Computed values

GeSi5N8 (space group Pm) | DFT-r2SCAN | lattice parameter along the a axis 7.659 Å | length of lattice vector b 2.934 Å | unit-cell edge length c 7.684 Å
VFeB2 (space group Amm2) | DFT-PBE | lattice parameter along the a axis 2.941 Å | length of lattice vector b 3.005 Å | unit-cell edge length c 7.801 Å
HfGeSi4N8 (space group F-43m), point defect O_N (next to 1 Hf and 3 Si), 12.5% O doping | DFT-PBEsol | lattice parameter along the a axis 8.117 Å | average nearest-neighbor distance at the 4-coordinate dopant site 2.021 Å | atomic volume change ΔΩ/Ω_0 1.684 %
ThGe2 (space group Cmcm) | DFT-r2SCAN | lattice parameter along the a axis 4.139 Å | length of lattice vector b 17.16 Å | unit-cell edge length c 3.984 Å | calculated density 8.857 g cm⁻³ | mean NN distance 2.830 Å | minimum atomic pair distance r_min 2.546 Å; vs experimental value: density = 8.64 g/cm³ (ZrSi2 type, pycnometry)